Calculated properties

Calculations on InF3 in R-3c (started as R32) with vdW-DF-C09 yield an energy relative to the R-3c structure of 0.00 meV/atom.
Calculations on In2O3 in Pbcn, No. 60 with SevenNet-l3i5 (machine-learned potential) yield an energy relative to the R-3c structure of 20.54 meV/atom.
With PBE+D3, we obtain for LaAlO3 in I4/mcm, No. 140 an energy relative to the R-3c structure of 0.38 meV/atom.
Calculations on LaFeO3 in R-3c, No. 167 (relaxed from R3c) with GGA-PBE (remark: doubtful: it includes the strain energy of another functional's geometry) yield an energy relative to the R-3c structure of -0.22 meV/atom.